PBEsol+D3(BJ) run on HgMg3TeSe3 in R3m, no. 160 (remark: doubtful: it includes the strain energy of another functional's geometry) finished: mixing energy relative to HgMg3Se4 and HgMg3Te4 in the P-43m structure = 13.26 meV atom⁻¹